Computed values

| Crystal | Space group | Case | Method | Calculated bandgap [eV] |
|---|---|---|---|---|
| SrGaBi | Pnma, no. 62 | (010)-oriented surface, 9.7 Å film | HSE06 | 0.20 |
| Ga$_2$GeTe | I-42d, no. 122 | (110)-oriented surface, 12.6 Å film | HSE06 | 1.12 |
| MgY2Sc | - | (110) film, about 7 Å thick, with Cd for the outermost Mg | mBEEF | 0.00 |
| ScNiAl$_2$ | - | thin film exposing the (001) face, about 13 Å thick, with Ga for the outermost Al | r²SCAN | 0.00 |
| Ta$_4$Ru | I4/m, no. 87 | (110)-oriented surface, 15.3 Å film | MGGAC | 0.00 |
| MnRh2Al3 | P4/mmm | - | GGA-PBEsol | 0.00 |
| KPtF6 | R-3m | (11-20) surface, 7.6 Å film | HSE06 | 0.00 |
| HgGeSe | Pmn2$_1$, no. 31 | (110)-oriented surface, 9.9 Å film | HSE12 | 0.83 |